Calculations on RbKAuSb (P21/m) with PET-OMAD-S (machine-learned potential) yield a formation energy from the elements of -0.46 eV per atom. With DFT (PBEsol), we obtain for cubic V<sub>3</sub>Si (trivanadium silicide) (Pm-3m, cubic) a formation energy from the elements of -0.35 eV per atom. In the lab, V3Si (cubic, Pm-3n) shows a formation enthalpy of -154.9 kJ/mol. With MACE-MPA-0 (machine-learned potential), we obtain for Zn6S2TeSe3 (P1) (-1.5% uniaxial strain along [001]) an E<sub>strained</sub> − E<sub>unstrained</sub> of 1.211 meV/atom and a uniaxial stress (tension positive) of -1.093 GPa. Calculations on monoclinic Co1 Ni3 (C2/m, monoclinic) with r2SCAN meta-GGA yield a net magnetization of 0.99 μ_B/atom. Measurements on Co0.25Ni0.75 (alloy, fcc, Fm-3m) find a saturation moment per atom of 0.876 μB (298 K). Calculations on tetragonal Co2 Nb1 Si2 (I4/mmm, tetragonal) with SCAN yield a N(E) within ~0.2 eV of E<sub>F</sub> of 0.431 states/eV per atom. Calculations on orthorhombic F3 K1 Li2 (Immm, orthorhombic) (+1.6% biaxial strain in (010), no Poisson relaxation) with DFT (PBEsol) yield a lowest zone-centre optic mode frequency (negative when imaginary) of 116.0 cm-1. With Stillinger-Weber (force field), we obtain for trigonal Hg3 S2 Se1 (P31m, trigonal) a compression modulus of 62 GPa. With DFT (PBEsol), we obtain for trigonal Lu2 N3 Zr1 (P-3m1, trigonal) a N(E) within ~0.2 eV of E<sub>F</sub> of 0.174 states/eV per atom, a Voigt–Reuss–Hill shear modulus of 165.6 GPa, a Young's modulus (Voigt–Reuss–Hill average) of 395.2 GPa, an elastic stiffness c11 of 432.4 GPa, an elastic stiffness c12 of 103.2 GPa and an elastic stiffness c13 of 111.7 GPa. Calculations on trigonal Ag1 Cd1 La1 Sb2 (P3m1, trigonal) with DFT (PBEsol) yield a formation energy from the elements of -0.53 eV per atom. With r2SCAN meta-GGA, we obtain for rhombohedral CsOsF<sub>6</sub> (caesium hexafluoroosmate(V)) (R-3m, rhombohedral) (+3.6% [1-100]/[11-20] shear strain) a calculated energy gap of 2.12 eV. With HSE06 hybrid DFT, we obtain for cubic Ge1 N1 Zn3 (Pm-3m, cubic) a formation energy from the elements of 0.41 eV per atom. With DFT (PBEsol), we obtain for tetragonal Al1 Pd2 Sc1 Sr1 (I-4m2, tetragonal) an elastic stiffness c33 of 115.6 GPa, an elastic stiffness c44 of 21.33 GPa, a directionally averaged bare plasma frequency of 3.702 eV, an in-plane Drude plasma frequency of 3.827 eV, a Drude plasma frequency for light polarized along c of 3.440 eV and a mean ρ<sub>0</sub> × λ over crystal directions of 15.82 10⁻¹⁶ Ω m². Calculations on TiPdNiAu (I-4m2) with optPBE-vdW yield a basal-plane ρλ of 15.90 10⁻¹⁶ Ω m² and a c-axis resistivity–mean free path product of 13.02 10⁻¹⁶ Ω m². With DFT (PBEsol), we obtain for SrCaRu4P4 (Cmmm) a formation energy from the elements of -0.95 eV per atom. Calculations on WMoVCrC2 (P4mm) with HSE06 hybrid DFT yield a lowest zone-centre optic mode frequency (negative when imaginary) of 129.6 cm-1. With HSE06 hybrid DFT, we obtain for cubic Cu4 Hf1 Li1 (F-43m, cubic) a lowest zone-centre optic mode frequency (negative when imaginary) of 97.28 cm-1.